{"formula": "the gas-phase dissociative electron attachment e⁻ + Hguan → CH3CHNHC(N(CH3)2)NCH(CH3)2 + CH3⁻", "case": "parent molecule: N,N'-diisopropyl-N'',N''-dimethylguanidine", "xc": "r2SCAN-D4//ωB97X-D3(BJ)", "remark": "not checked against measurements", "reaction threshold energy from thermochemistry at 0 K [eV]": 3.22}